Computed values

| formula | space group | system | functional | result | measured |
|---|---|---|---|---|---|
| orthorhombic HfSiO$_{4}$ | Cmmm | +2.4% equibiaxial strain in (100) | PBE | lattice parameter a 6.288 Å; unit cell dimension b 6.721 Å; c-axis lattice parameter 3.043 Å; mass per unit volume 6.988 g/cm3; mean nearest-neighbour distance 1.872 Å; shortest Si–neighbor distance in the first coordination shell 1.767 Å | unstrained HfSiO4 (hafnon, zircon type, I41/amd): density = 7 g/cm³ |
| tetragonal ZnSnO$_{2}$ (zinc tin oxide) | P4/nmm | - | PBEsol | lattice parameter a 3.903 Å; c-axis lattice parameter 8.672 Å; mass per unit volume 5.432 g/cm3; mean nearest-neighbour distance 2.122 Å | - |
| rhombohedral GeBi$_{2}$Sb$_{2}$I$_{2}$ | R$\bar{3}$m | - | rev-vdW-DF2 | lattice parameter a 4.374 Å; c-axis lattice parameter 42.53 Å; mass per unit volume 6.986 g/cm3; mean nearest-neighbour distance 3.105 Å; shortest Ge–neighbor distance in the first coordination shell 2.996 Å; distance from germanium to the furthest atom in its first coordination sphere 2.996 Å | - |
| Ba3HfTi2O9 | Pmm2 | -1.6% uniaxial strain along [010] | r²SCAN | lattice parameter a 4.077 Å; unit cell dimension b 11.88 Å; c-axis lattice parameter 4.157 Å; mass per unit volume 6.849 g/cm3; mean nearest-neighbour distance 2.118 Å; shortest O–neighbor distance in the first coordination shell 1.831 Å | - |
| rhombohedral Hf$_{2}$W$_{3}$N$_{5}$ (hafnium tungsten nitride) | R$\bar{3}$m | - | PBEsol | lattice parameter a 3.208 Å; c-axis lattice parameter 35.51 Å; mass per unit volume 15.40 g/cm3; mean nearest-neighbour distance 2.184 Å | - |
| tetragonal HfGeO$_{4}$ | I4$_{1}$/a | - | r²SCAN | lattice parameter a 4.847 Å; c-axis lattice parameter 10.48 Å; mass per unit volume 8.503 g/cm3; mean nearest-neighbour distance 1.833 Å; shortest Hf–neighbor distance in the first coordination shell 2.119 Å; distance from hafnium to the furthest atom in its first coordination sphere 2.249 Å | a = 4.849 Å (scheelite, X-ray diffraction) |
| orthorhombic HfNb$_{3}$O$_{8}$ (hafnium niobium oxide) | Immm | at a pressure of 6 GPa | r²SCAN | lattice parameter a 6.010 Å; unit cell dimension b 6.763 Å; c-axis lattice parameter 6.912 Å; mass per unit volume 6.918 g/cm3; mean nearest-neighbour distance 2.004 Å; shortest Hf–neighbor distance in the first coordination shell 2.076 Å | - |
| monoclinic Co$_{4}$MnSbO$_{8}$ | C2/m | - | PBE+U | lattice parameter a 10.44 Å; unit cell dimension b 6.028 Å; c-axis lattice parameter 6.230 Å; β (conventional cell) 125.0 deg | - |